DFT results

Crystal	Symmetry	System	Functional	Remark	Result
polar orthorhombic (Pca21) HfO2 with Y on 6.25% of the cation sites and compensating vacancies on 1.56% of the O sites	-	(001) film at 0% biaxial strain, one quasi-random Hf30Y2O63 cell	r2SCAN+rVV10	-	density 10.136 g/cm³; effective polar phonon frequency 305 cm-1
(0001) slab in vacuum with 6 cation layers cleaved from bulk wurtzite GaN (space group P6_3mc)	-	no adsorbates	r2SCAN+rVV10	not checked against measurements	spacing between cation layers 1 and 2 (counted from the polarization's positive face) 2.627 Å; spacing between cation layers 2 and 3 (counted from the polarization's positive face) 2.582 Å; spacing between cation layers 3 and 4 (counted from the polarization's positive face) 2.581 Å; spacing between cation layers 4 and 5 (counted from the polarization's positive face) 2.586 Å; spacing between cation layers 5 and 6 (counted from the polarization's positive face) 2.607 Å
the reaction Ru(acac)2(CO)2* → Ru(CH3C(O)CHC(CH2)O)(acac)(CO)2* + H* on Ru(0001) precovered with 1.9 acac per nm²	-	1.59 nm² cell, acac: acetylacetonate	r2SCAN+rVV10//rev-vdW-DF2	the same calculation in rev-vdW-DF2 missed its lab check on clean surfaces' barriers; any barrier to entering the layer is left out	energy of the transition state relative to the gas-phase reactant -3.03 eV
diamond cubic Si	Fd3̄m, No. 227	Cuᵢ migration, path: the lowest for long-range travel, charge +1	DFT-r2SCAN	this method missed its lab check	isotropic principal value of the saddle's elastic dipole less the ground state's orientation average (positive if it expands the crystal) 2.3 eV
low-density amorphous InGaZnO₄ (5.53 g/cm³)	-	Ga atom (with a share of the trapped electrons; neighbours O at 1.84, 1.92 and 1.92 Å; nearest metal Zn at 2.51 Å; 1.67 Å from the defect) at an O vacancy (charge 0; the missing O was bonded to 1 In, 2 Ga and 1 Zn; nearest metals Ga at 1.7 Å, Zn at 1.8 Å, In at 2.4 Å, Ga at 2.5 Å and Ga at 3.4 Å)	DFT-r2SCAN	such values missed their lab check; a learned potential made the glass	quadrupole coupling C_Q of ⁷¹Ga 25.6 MHz; field-gradient asymmetry η 0.53
interstitial O near the interface of amorphous HfO2 on amorphous InGaZnO4	-	0.5 Å into the amorphous HfO2 from interface 1, bonded to 1 Hf + 1 O + 1 Zn at charge 0, bonded to 1 Hf + 1 In + 1 Zn at charge -2	HISS	one site in one model; shallow levels aren't counted; includes a wider rearrangement of the stack; its depth differs with its charge	stable charge with the Fermi level at the VBM of amorphous InGaZnO4 0.00 e; stable charge with the Fermi level at the CBM of amorphous InGaZnO4 -2 e
HfTe3	P21/m	r2SCAN structure, axes b < a < c	HSE06 + Boltzmann transport with a constant mean free path	the same calculation in r2SCAN missed its lab check; without dispersion, so weakly bound layers or chains may lie too far apart; so anisotropic that a polycrystal's value can lie far from the mean; numerically unsure, as it hardly conducts in one direction	apparent carrier density from the size of the mean Hall coefficient at 295 K 0.214 ×10²² cm⁻³
HfC	Fm3̄m, No. 225	one H atom captured by the C monovacancy	DFT-r2SCAN	not checked against measurements	log10 of the vacancies per host atom needed to trap half of the H (100 °C) -25.1; log10 of the vacancies per host atom needed to trap half of the H (400 °C) -13.9; log10 of the vacancies per host atom needed to trap half of the H (800 °C) -8.7